Simulation summary

HSE06@PBE gives InGaAl2O6 (Cm) (under biaxial strain of +4.5% in the (100) plane, other dimensions fixed) a theoretical minimum direct band gap of 4.023 eV. PET-OMAD-S (machine-learned potential) predicts that RuW2NbO8 (Cmmm) (ε_[001] = +4.5%, uniaxial) has an average volume per atom of 11.2 Å^3/atom. SevenNet-0 (machine-learned potential) predicts that Ca2SbPS6 (Fm-3m) has a frequency of the lowest Γ-point optical mode (negative values denote imaginary frequencies) of -217.7 cm⁻¹. r2SCAN+rVV10 predicts that GeBi2SeTe3 (Imm2) (remark: doubtful: it includes the strain energy of another functional's geometry) has a formation energy per atom of -0.10 eV per atom. GGA-PBE gives SnPbSi6 (R3m) ((0001) in-plane biaxial strain of -1%) a lattice parameter a of 8.136 Å, a unit cell dimension c of 10.00 Å, a ρ_calc of 4.295 g/cm^3, an average nearest-neighbor distance of 2.449 Å, a minimum first-shell distance around Pb of 2.607 Å and a longest Pb–neighbour distance in the first coordination sphere of 2.758 Å. r²SCAN gives SrCaHf2O6 (P4/mmm) (remark: doubtful: it includes the strain energy of another functional's geometry) a formation energy per atom of -3.64 eV per atom. GGA-PBEsol gives VWN2 (Pmn21) ((001) in-plane biaxial strain of +3%) an average volume per atom of 11.4 Å^3/atom. PBE0@PBE gives Sr2HfPbO6 (Fm-3m) (at 1.5 GPa) a theoretical minimum direct band gap of 5.131 eV.